Calculated properties

* HfZrNi2Au (Cmmm, No. 65), -1% biaxial strain in the (001) plane: revTPSS (remark: doubtful) D(E) averaged from about 0.2 eV below to about 0.2 eV above E_F 0.605 states/eV per atom
* PtLi7 (Fm-3m), +1% biaxial strain in the (001) plane: DFT-PBEsol (remark: doubtful: the k-mesh, or the interpolation on it, may be too coarse) D(E) averaged from about 0.2 eV below to about 0.2 eV above E_F 0.352 states/eV per atom
* AgPtCu2 (P2/c, No. 13), +1% biaxial strain in the (001) plane: DFT-PBEsol D(E) averaged from about 0.2 eV below to about 0.2 eV above E_F 0.381 states/eV per atom, strain energy per atom 2.341 meV atom⁻¹, average of the two in-plane principal stresses (tension taken as positive) 2.817 GPa
* Hf3Zr3PtSb2 (P-62m): r2SCAN+rVV10 D(E) averaged from about 0.2 eV below to about 0.2 eV above E_F 0.551 states/eV per atom
* 1T-PtSe2 (P-3m1, No. 164), +1.8% shear strain between [1-100] and [11-20]: OFR2 D(E) averaged from about 0.2 eV below to about 0.2 eV above E_F 0.184 states/eV per atom, average band velocity magnitude at E_F 3.455 10⁵ m/s
* Heusler Co2FeIn (Fm-3m): DFT (LDA) D(E) averaged from about 0.2 eV below to about 0.2 eV above E_F 0.391 states/eV per atom, average band velocity magnitude at E_F 4.926 10⁵ m/s, spin polarization near the Fermi level 9.02 %, isotropic shear modulus μ (Hill approximation) 68.44 GPa, VRH Young's modulus 184.7 GPa, c11 255.8 GPa
* CrRh (R-3m, No. 166): DFT-r2SCAN (remark: not the ground state; doubtful) D(E) averaged from about 0.2 eV below to about 0.2 eV above E_F 1.127 states/eV per atom, average band velocity magnitude at E_F 4.243 10⁵ m/s, isotropic shear modulus μ (Hill approximation) 135.4 GPa, VRH Young's modulus 351.0 GPa, structural energy difference relative to the Pmma form 138.7 meV atom⁻¹, Voigt-Reuss-Hill Poisson ratio ν_VRH 0.295
* Mn6Ge2P (P-62m, No. 189), no spin: AM05 D(E) averaged from about 0.2 eV below to about 0.2 eV above E_F 1.420 states/eV per atom
* hexagonal Ni3N: DFT-r2SCAN D(E) averaged from about 0.2 eV below to about 0.2 eV above E_F 0.570 states/eV per atom
* Mn2FePb3 (Cmmm): DFT (LDA) D(E) averaged from about 0.2 eV below to about 0.2 eV above E_F 0.600 states/eV per atom, spin polarization near the Fermi level -23.79 %, isotropic shear modulus μ (Hill approximation) 58.84 GPa, VRH Young's modulus 150.2 GPa, largest single-site spin moment (m_max) 2.301 μ_B, M_orb for the most magnetic atomic species 0.082 μ_B
* Sc2RePt3Si4 (P-4m2), on the lattice of Y2RePt3Si4: PBEsol+SOC D(E) averaged from about 0.2 eV below to about 0.2 eV above E_F 0.443 states/eV per atom
* LaIrAs (I41md, No. 109), -4.5% uniaxial strain along [100], other dimensions held: v2-sregTM (remark: doubtful: the average over energy may be far from the value at the Fermi level itself, and can even change the other way) D(E) averaged from about 0.2 eV below to about 0.2 eV above E_F 0.543 states/eV per atom
* HfZrSTeSe2 (Pm, No. 6), -2.25% biaxial strain in the (100) plane: SCAN+rVV10 D(E) averaged from about 0.2 eV below to about 0.2 eV above E_F 0.118 states/eV per atom
* NbMo3CN3 (P3m1, No. 156), +2.4% biaxial strain in the (0001) plane: DFT-r2SCAN D(E) averaged from about 0.2 eV below to about 0.2 eV above E_F 0.337 states/eV per atom, strain energy per atom 23.02 meV atom⁻¹, average of the two in-plane principal stresses (tension taken as positive) 14.38 GPa
* MnP-type PdSi (Pnma, No. 62), at 4.5 GPa: DFT-PBEsol D(E) averaged from about 0.2 eV below to about 0.2 eV above E_F 0.234 states/eV per atom
* Heusler Co2MnGa (Fm-3m): MGGAC D(E) averaged from about 0.2 eV below to about 0.2 eV above E_F 0.683 states/eV per atom, average band velocity magnitude at E_F 2.307 10⁵ m/s, spin polarization near the Fermi level 8.97 %, largest single-site spin moment (m_max) 3.121 μ_B; vs measured: ordered moment = 3 μB (L21, for Mn)
* SrPd2In (Pmma, No. 51), -1% biaxial strain in the (001) plane: DFT-r2SCAN D(E) averaged from about 0.2 eV below to about 0.2 eV above E_F 0.379 states/eV per atom, strain energy per atom 1.889 meV atom⁻¹, average of the two in-plane principal stresses (tension taken as positive) -1.351 GPa
* Co3Si (P63/mmc, No. 194), +3% uniaxial strain along [1-100], other dimensions held: DFT-PBEsol D(E) averaged from about 0.2 eV below to about 0.2 eV above E_F 1.209 states/eV per atom, strain energy per atom 12.51 meV atom⁻¹, σ (uniaxial, tension positive) 12.52 GPa
* Ir5CoAl4 (P4/mmm, No. 123): DFT-PBEsol D(E) averaged from about 0.2 eV below to about 0.2 eV above E_F 0.525 states/eV per atom, spin polarization near the Fermi level -58.71 %, largest single-site spin moment (m_max) 1.970 μ_B
* Pt4In3Sn (I4/mmm, No. 139): rev-vdW-DF2 D(E) averaged from about 0.2 eV below to about 0.2 eV above E_F 0.384 states/eV per atom
* Mn5ZnGa4 (P4/mmm, No. 123), +0.8% biaxial strain in the (001) plane: SOGGA11 D(E) averaged from about 0.2 eV below to about 0.2 eV above E_F 0.555 states/eV per atom, spin polarization near the Fermi level -26.69 %, largest single-site spin moment (m_max) 2.419 μ_B
* rock-salt HgTe, at 4 GPa: DFT-HSE06 D(E) averaged from about 0.2 eV below to about 0.2 eV above E_F 0.438 states/eV per atom, average band velocity magnitude at E_F 9.863 10⁵ m/s
* TiAl3-type VPd3: HSEsol D(E) averaged from about 0.2 eV below to about 0.2 eV above E_F 0.324 states/eV per atom, spin polarization near the Fermi level 15.80 %, largest single-site spin moment (m_max) 1.336 μ_B
* ErPdSb (F-43m, No. 216): WC D(E) averaged from about 0.2 eV below to about 0.2 eV above E_F 6.065 states/eV per atom, average band velocity magnitude at E_F 0.363 10⁵ m/s, spin polarization near the Fermi level -95.06 %, largest single-site spin moment (m_max) 2.571 μ_B